Calculated properties

| compound | space group | system | theory | remark | surface energy [J/m2] |
|---|---|---|---|---|---|
| CsCNS | Pnma | (100) surface, 11.9 Å film | SevenNet-0 (machine-learned potential) | - | 0.09 |
| ramsdellite MnO2 | Pnma | (001) surface, 6.9 Å film | DFT (PBE) | not the ground state | 0.61 |
| ferroelectric lithium tantalate | - | (11-20) facet, 5.1 Å thick film | rVV10 | doubtful: it includes the strain energy of another functional's geometry | 1.23 |
| hexagonal close-packed rhodium | - | (0001) facet, 6.5 Å thick film | DFT (PBE) | doubtful: it includes the strain energy of another functional's geometry | 2.01 |
| TiCo2Al | P4/mmm, No. 123 | (110) facet, 6.2 Å thick film | vdW-DF-cx | doubtful: it includes the strain energy of another functional's geometry | 2.36 |
| Ag2Cu3Al5 | C2/m, No. 12 | (010) facet, 6.2 Å thick film | revPBE+D3(BJ) | doubtful: it includes the strain energy of another functional's geometry | 1.89 |
| B2NP | R3m, No. 160 | (11-20) facet, 4.3 Å thick film | vdW-DF | doubtful: it includes the strain energy of another functional's geometry | 0.91 |
| Al3PAs2 | Cc | (010) surface, 11.9 Å film | DFT (PBE) | doubtful: it includes the strain energy of another functional's geometry | 0.82 |